Crystal, Symmetry, Theory, Result
U2O4BrCl3, C2/m, r2SCAN+U, volume 36.4 Å³/atom
ThZrO4, P2_1/c, r2SCAN, formation energy -3.92 eV/atom
Cs2AgHgCl6, I4/mmm, r2SCAN+rVV10, largest atomic moment 0.28 μB; magnetisation 0.00 T; lead of parallel spins over the best other order -29 meV per magnetic atom
K3Pd(CN)3, P-62m, r2SCAN, calculated band gap 2.13 eV